First-principles data

SevenNet-l3i5 (machine-learned potential) run on Ba7Bi3N2 (space group I4/mmm) finished: formation energy = -0.81 eV per atom